DFT results

Within PBEsol+DMFT, MnFe6Ga6 (Immm) is found to have a computed band gap Eg of 0.00 eV.
CdIn2SiO6 (R3) (+1.5% uniaxial strain along [0001]) was studied in r2SCAN+D3(BJ), where its computed band gap Eg equals 1.89 eV.
Within PBEsol, Sc4AsSe4 (C2/m) (in the Sc4AsTe4 lattice) is found to have a computed band gap Eg of 0.00 eV.
Fe5Ga (P-3m1) was studied in PBEsol, where its computed band gap Eg equals 0.00 eV.
Tl3SeO4F (I4/mcm) was studied in HSE06@PBE, where its computed band gap Eg equals 4.09 eV.
Ni8AuInSn2 (P3m1) was studied in LDA, where its computed band gap Eg equals 0.00 eV.
Within GLLB-SC, anticotunnite lithium oxide is found to have a computed band gap Eg of 9.58 eV. In experiments on Li2O (Fm-3m), the band gap is 8.0 eV (single crystal).
W3Ga (Pm-3n) was studied in LDA, where its computed band gap Eg equals 0.00 eV.
Ni4Cu3 (I4/mmm) ((001) biaxial strain, ε = +1.5%) was studied in r2SCAN, where its computed band gap Eg equals 0.00 eV.
In4GaScP6 (Pmm2) was studied in v2-sregTM, where its computed band gap Eg equals 1.27 eV.
Within r2SCAN, CsRbK2Ca4P4 (I4mm) is found to have a computed band gap Eg of 1.97 eV.
KH2PO3S (Cm) ((001)-plane biaxial strain: +3%, cell clamped out of plane) was studied in LAK, where its computed band gap Eg equals 4.98 eV.
C3N (Cmmm) was studied in HSE06, where its computed band gap Eg equals 0.00 eV.
Cs2SnCl3Br (I4mm) was studied in HSE06, where its computed band gap Eg equals 2.18 eV.
C8H6S2 (P21/c) (ε_[001] = -1.5%, uniaxial) was studied in r2SCAN+D3(BJ), where its computed band gap Eg equals 2.73 eV.
Within HSEsol, InGaO3 (P61) (ε_[0001] = -3%, uniaxial) is found to have a computed band gap Eg of 3.55 eV. In the lab, unstrained InGaO3 (β-Ga2O3 type, C2/m) shows a band gap of 3.3 eV (approximate).